DFT results

ωB97X-D3(BJ) gives the product complex of the vapor-phase ligand redistribution Mo(CH3)Cl3 + Al(CH3)3 → Mo(CH3)2Cl2 + Al(CH3)2Cl (triplet state) an entropy relative to the separated reactants at 298 K and 1 bar of -176.2 J/(mol K), a r(Cl–Al) for the extra bond linking the two reactants of 2.33 Å, a bond order (Mayer) of the additional Cl···Al bonding interaction between the reactants of 0.53, a Hirshfeld fragment charge (first reactant) of 0.03 e and a summed atomic spin populations Σρ_spin of the reactant 1 fragment of 1.95.
ωB97X-D3(BJ) predicts that the reactant adduct in the vapor-phase protolysis step Al(CH3)(OH)Cl + H2O → Al(OH)2Cl + CH4 (multiplicity: singlet) has an entropy relative to the separated reactants at 298 K and 1 bar of -134.7 J/(mol K) and a Hirshfeld fragment charge (first reactant) of -0.27 e.
ωB97X-D3(BJ) predicts that the encounter complex of VCl4 and (CH3)2NNH2 in the gas-phase protolysis yielding V(CH3N(CH3)NH)Cl3 and HCl (doublet state) has an entropy relative to the separated reactants at 298 K and 1 bar of -182.1 J/(mol K), a Hirshfeld fragment charge (first reactant) of -0.21 e and a summed atomic spin populations Σρ_spin of the reactant 1 fragment of 1.00.
ωB97X-D3(BJ) gives the reactant complex of the gas-phase protolysis MoHCp(CO)3 + HCOOH → Mo(HCOO)Cp(CO)3 + H2 (multiplicity: singlet) an entropy relative to the separated reactants at 298 K and 1 bar of -142.2 J/(mol K) and a Hirshfeld fragment charge (first reactant) of 0.03 e.
ωB97X-D3(BJ) predicts that the initial complex formed between IrCl(CO)3 and SiF2 in the gas phase en route to the insertion product Ir(SiClF2)(CO)3 (multiplicity: singlet) has an entropy relative to the separated reactants at 298 K and 1 bar of -168.9 J/(mol K), a r(C–Si) for the extra bond linking the two reactants of 2.92 Å, a bond order (Mayer) of the additional C···Si bonding interaction between the reactants of 0.12 and a Hirshfeld fragment charge (first reactant) of -0.06 e.
ωB97X-D3(BJ) predicts that an intermediate of the gas-phase reaction Ru(C2H5)Cp(CO)2 + HOSiH2OSiH2OH → Ru(OSiH2OSiH2OH)Cp(CO)2 + C2H6 (singlet, whose only reacting bonds are the old Ru-C and the old H-O and the new H-C; path: proton relay through the neighboring OH; second reactant: a molecular model of a pair of neighbouring silanols; surface modeled: silica) has an entropy relative to the separated reactants at 298 K and 1 bar of -195.4 J/(mol K), a r(Ru–H) for the extra bond linking the two reactants of 1.85 Å, a bond order (Mayer) of the additional Ru···H bonding interaction between the reactants of 0.20 and a Hirshfeld fragment charge (first reactant) of 0.71 e.
ωB97X-D3(BJ) predicts that an intermediate complex in the ligand exchange RhH2F4 + AlH3 → RhH3F3 + AlH2F in the gas phase (quartet, whose only reacting bonds are the old Rh-F and the new Al-F) (remark: a species has a lower, rearranged form; a species is a high-lying quartet, not what would really form) has an entropy relative to the separated reactants at 298 K and 1 bar of -117.1 J/(mol K).
ωB97X-D3(BJ) gives the reactant adduct in the vapor-phase protolysis step W(OH)3Cl2 + H2O → W(OH)4Cl + HCl (doublet state) an entropy relative to the separated reactants at 298 K and 1 bar of -138.6 J/(mol K), a Hirshfeld fragment charge (first reactant) of -0.21 e and a summed atomic spin populations Σρ_spin of the reactant 1 fragment of 0.98.
ωB97X-D3(BJ) gives the reactant adduct in the vapor-phase protolysis step TaH2F3 + H2 → TaH3F2 + HF (multiplicity: singlet) an entropy relative to the separated reactants at 298 K and 1 bar of -120.1 J/(mol K), a r(Ta–H) for the extra bond linking the two reactants of 2.10 Å, a bond order (Mayer) of the additional Ta···H bonding interaction between the reactants of 0.24 and a Hirshfeld fragment charge (first reactant) of -0.11 e.
ωB97X-D3(BJ) gives the reactant adduct in the vapor-phase protolysis step Al(CH3)2Cl + CH3CH2OH → Al(CH3CH2O)(CH3)Cl + CH4 (multiplicity: singlet) an entropy relative to the separated reactants at 298 K and 1 bar of -165.9 J/(mol K) and a Hirshfeld fragment charge (first reactant) of -0.30 e.
ωB97X-D3(BJ) predicts that the pre-reaction complex of the gas-phase ligand exchange HfH3F + BH3 → HfH4 + BH2F (multiplicity: singlet) has an entropy relative to the separated reactants at 298 K and 1 bar of -141.0 J/(mol K), a r(Hf–B) for the extra bond linking the two reactants of 2.29 Å, a bond order (Mayer) of the additional Hf···B bonding interaction between the reactants of 0.52, a r(Hf–H) for the extra bond linking the two reactants of 2.12 Å, a bond order (Mayer) of the additional Hf···H bonding interaction between the reactants of 0.29 and a r(H–B) for the extra bond linking the two reactants of 1.25 Å.
ωB97X-D3(BJ) predicts that an intermediate complex in the ligand exchange WBr5 + AlCl3 → WBr4Cl + AlBrCl2 in the gas phase (doublet, both the original and the newly formed bonds present) has an entropy relative to the separated reactants at 298 K and 1 bar of -181.8 J/(mol K), a Hirshfeld fragment charge (first reactant) of 0.16 e and a summed atomic spin populations Σρ_spin of the reactant 1 fragment of 0.97.
ωB97X-D3(BJ) predicts that the product complex of the gas-phase abstraction SiH(N(CH3)2)3 + O → Si(N(CH3)2)3 + OH (triplet state) has an entropy relative to the separated reactants at 298 K and 1 bar of -97.5 J/(mol K), a Hirshfeld fragment charge (first reactant) of 0.21 e and a summed atomic spin populations Σρ_spin of the reactant 1 fragment of 1.04.
ωB97X-D3(BJ) predicts that the gas-phase MoO2Br2···Si(NH2)(OSiH3)3 prereaction complex leading to MoO(OSi(OSiH3)3)(NH2)Br2 (singlet; second reactant: a molecular model of an amino group on oxide; surface modeled: silicon oxynitride) has an entropy relative to the separated reactants at 298 K and 1 bar of -241.6 J/(mol K), a r(Mo–O) for the extra bond linking the two reactants of 2.45 Å, a bond order (Mayer) of the additional Mo···O bonding interaction between the reactants of 0.15 and a Hirshfeld fragment charge (first reactant) of -0.13 e.
ωB97X-D3(BJ) gives the encounter complex of RhF6 and HN(CH3)2 in the gas-phase protolysis yielding Rh(N(CH3)2)F5 and HF (quartet spin state) an entropy relative to the separated reactants at 298 K and 1 bar of -119.9 J/(mol K), a Hirshfeld fragment charge (first reactant) of -0.68 e and a summed atomic spin populations Σρ_spin of the reactant 1 fragment of 2.01.
ωB97X-D3(BJ) predicts that an intermediate complex in the ligand exchange ZrF4 + TiCl4 → ZrClF3 + TiCl3F in the gas phase (singlet state, old and new bonds both present) has an entropy relative to the separated reactants at 298 K and 1 bar of -156.4 J/(mol K), a r(Zr–Cl) for the extra bond linking the two reactants of 2.82 Å, a bond order (Mayer) of the additional Zr···Cl bonding interaction between the reactants of 0.26 and a Hirshfeld fragment charge (first reactant) of -0.18 e.
ωB97X-D3(BJ) predicts that the pre-reaction complex of the gas-phase ligand exchange BBr3 + Al(C2H5)3 → BBr2CH2CH3 + Al(C2H5)2Br (multiplicity: singlet) has an entropy relative to the separated reactants at 298 K and 1 bar of -185.2 J/(mol K) and a Hirshfeld fragment charge (first reactant) of -0.51 e.
ωB97X-D3(BJ) predicts that the product complex of the vapor-phase ligand redistribution In(C2H5)Cl2 + Zn(C2H5)2 → In(C2H5)2Cl + Zn(C2H5)Cl (multiplicity: singlet) has an entropy relative to the separated reactants at 298 K and 1 bar of -184.0 J/(mol K), a r(Cl–Zn) for the extra bond linking the two reactants of 2.33 Å, a bond order (Mayer) of the additional Cl···Zn bonding interaction between the reactants of 0.57 and a Hirshfeld fragment charge (first reactant) of -0.08 e.